Task: estimate the SCAN0 result for Ga7As6Sb (Cm).
Answer: calculated largest spacing between adjacent energy levels near the Fermi level 1.161 eV and calculated gap between the highest occupied and lowest unoccupied levels 1.161 eV

Q: What does HSE06 give for Ba incorporated on the W sublattice (Ba_W) (5-fold site) in La2W2O9 (P-1) (1 in 4) (remark: doubtful)?
A: The calculated largest spacing between adjacent energy levels near the Fermi level is 2.567 eV.

Task: estimate the HSE06 result for Ta incorporated on the Ga sublattice (Ta_Ga) in chalcopyrite silver gallium sulfide (1 in 10).
Answer: calculated largest spacing between adjacent energy levels near the Fermi level 2.049 eV and calculated gap between the highest occupied and lowest unoccupied levels 0.205 eV
Measurements on undoped AgGaS2 (chalcopyrite, I-42d) find a band gap of 2.55 eV.

Task: estimate the r2SCAN+D3(BJ)-ATM result for P incorporated on the O sublattice (P_O) (site 3 of 4) in AsNbO4 (Pc) (1 in 16).
Answer: calculated largest spacing between adjacent energy levels near the Fermi level 1.049 eV and calculated gap between the highest occupied and lowest unoccupied levels 1.049 eV

Task: estimate the PBEsol result for Al incorporated on the Sn sublattice (Al_Sn) (site 1 of 2) in Sn2Si5CGe6 (P1) (1 in 6).
Answer: calculated largest spacing between adjacent energy levels near the Fermi level 0.275 eV and calculated gap between the highest occupied and lowest unoccupied levels 0.000 eV

Q: What does HSE06 give for Ag incorporated on the Bi sublattice (Ag_Bi) in Bi2Ge3O9 (P63/m) (1 in 4)?
A: The calculated largest spacing between adjacent energy levels near the Fermi level is 3.122 eV, the calculated gap between the highest occupied and lowest unoccupied levels is 1.471 eV, the net spin magnetic moment per cell is 2 Bohr magnetons and the largest on-site spin moment is 0.639 Bohr magnetons.

Q: What does B3LYP give for rocksalt indium nitride (Fm-3m)?
A: The calculated largest spacing between adjacent energy levels near the Fermi level is 1.350 eV and the calculated gap between the highest occupied and lowest unoccupied levels is 1.350 eV.
In the lab, InN (P63mc) shows a band gap of 0.7 eV (approximate).

Q: What does HSE06 give for teepleite (Na2H4BO4Cl)?
A: The calculated largest spacing between adjacent energy levels near the Fermi level is 6.706 eV and the calculated gap between the highest occupied and lowest unoccupied levels is 6.706 eV.